Computed values

| Crystal | Symmetry | System | Method | Remark | Ionization energy [eV] |
|---|---|---|---|---|---|
| CuAlSeS | Cc | (010) surface, ending in AlSeS over Cu, from the bulk band edges | HSE06 | - | 6.09 |
| Sr2SnS5 | P21212 | (010) surface, ending in S over SrS, from the bulk band edges | r2SCAN | - | 5.55 |
| B3O6Y | Ibam | (010) surface, B-terminated, with O beneath, from the bulk band edges | HSE06 | - | 8.57 |
| weberite-type La3O7Ta | - | (001) surface, terminated by 2 O, with LaTa beneath, from the bulk band edges | r2SCAN | - | 6.01 |
| B12H12Sr | P31c | (11-20) surface, terminated by H (out of BH2), with H (out of BH), H, B (out of BH), H, B, B, BH (out of BH2) and BH beneath, from the bulk band edges | r2SCAN | - | 8.08 |
| KB5O7(OH)2·H2O | P21/c | (001) surface, ending in H over O (out of B2O), O2H (out of O3H), half a plane of O, O (out of O3H), B, B (out of BO), 2 B and O, from the bulk band edges | r²SCAN+rVV10 | - | 8.36 |
| MgZn3O4 | Pmn21 | (110) surface, ending in ZnO over ZnO, ZnO and MgO, from the bulk band edges | r2SCAN | - | 6.46 |
| CaNiO6Si2 | C2/c | (110) surface, terminated by O (out of SiO2), with SiO (out of SiO2) and O beneath, from the bulk band edges | r²SCAN+U | - | 7.97 |
| CuKS4Y2 | Cmcm | (100) surface, CuKS4Y2-terminated, with CuKS4Y2 beneath, from the bulk band edges | HSE06 | - | 5.03 |
| Cr2O8RbSc | P-3m1 | (0001) surface, terminated by half a plane of Rb, with O beneath, from the bulk band edges | HSE06 | - | 7.03 |
| BiGeMnO5 | C2/c | (100) surface, O-terminated, with O and BiMnGeO beneath, from the bulk band edges | r²SCAN+U | - | 6.48 |
| CrO4Rb2 | Pnma | (010) surface, O-terminated, with Rb2CrO2 beneath, from the bulk band edges | r2SCAN | - | 6.64 |
| C7H5LaO7S | P-1 | (100) surface, terminated by H (out of 4 H), with H, O, O, O, C, 3 H (out of 4 H) and LaO beneath, from the bulk band edges | HSE06 | - | 6.82 |
| GeInS3 | C2/m | (20-1) surface, S-terminated, with InS beneath, from the bulk band edges | r²SCAN+rVV10 | - | 5.74 |
| La11Y5O24 | C2 | (001) surface, ending in LaO2 over Y2O2, LaO2 and LaO2, from the bulk band edges | HSE06 | - | 5.44 |
| AuSbTe | C2/c | (010) surface, AuSb-terminated, with Te beneath, from the bulk band edges | r²SCAN+rVV10 | - | 4.80 |
| Ga2SiTe | I-42d | (110) surface, ending in Ga over SiTe, from the bulk band edges | r²SCAN+rVV10 | - | 4.92 |
| AgAlCd2O4 | I-42m | (110) surface, O-terminated, with 2 Cd beneath, from the bulk band edges | HSE06 | - | 6.33 |
| Al10Ba3GeO20 | C2/m | (010) surface, terminated by 2 O, with 2 Al beneath, from the bulk band edges | r2SCAN | - | 7.37 |
| briartite (Cu2FeGeS4) | - | (001) surface, terminated by half a plane of Cu, with 2 S beneath, from the bulk band edges | r2SCAN | - | 4.98 |
| mullite-type Bi2Ga4O9 | - | (010) surface, terminated by Bi (out of BiGa), with 2 O, Ga (out of BiGa), O, O, Ga2O, O, O, BiGa, 2 O, 2 O, BiGa and O beneath, from the bulk band edges | HSE06 | - | 6.79 |
| K2GeAs2 | Ibam | (130) surface, ending in K over As and As, from the bulk band edges | r²SCAN+rVV10 | - | 2.61 |
| Sr3CaSn4O12 | Pm | (010) surface, ending in SrCaO2 over O, from the bulk band edges | r2SCAN | - | 4.79 |
| FNdSe | P4/nmm | (111) surface, Nd-terminated, with Se beneath, from the bulk band edges | r2SCAN | 4f levels left out | 4.50 |
| BaGe4O9 | P321 | (10-10) surface, O-terminated, with O and BaGe2O beneath, from the bulk band edges | HSE06 | - | 9.20 |
| PbVO3Cl | Pnma | (001) surface, ending in O over PbO2, from the bulk band edges | HSE06 | - | 8.07 |
| CoSnF6 | R-3 | (10-14) surface, ending in half a plane of F over half a plane of F and CoSnF2, from the bulk band edges | r²SCAN+U | - | 8.97 |
| SrCu2SiS4 | I-42m | (100) surface, ending in 2 S over SrCu2Si, from the bulk band edges | HSE06 | - | 5.59 |
| O7SrV3 | Pnma | (110) surface, O-terminated, with V beneath, from the bulk band edges | HSE06 | - | 6.44 |
| BaSe3 | P-421m | (001) surface, terminated by 2 Se, with Se beneath, from the bulk band edges | HSE06 | - | 6.40 |
| CFMgO3Rb | P-62m | (11-20) surface, MgF-terminated, with Mg2OF2 beneath, from the bulk band edges | r2SCAN | - | 6.01 |
| ordered In0.5Ga1.5O3 | P-1 | (010) surface, O-terminated, with InGaO3 beneath, from the bulk band edges | HSE06 | - | 7.72 |